Computed values

Task: estimate the RPBE result for H2 adsorbed on bare W(110) (coverage 0.88 per nm², intact) (remark: partly dissociated, with a bond stretched by over 18%; at best metastable, as a reacted form is lower in r2SCAN+rVV10).
Answer: shortest bond from adsorbate H to surface W 1.89 Å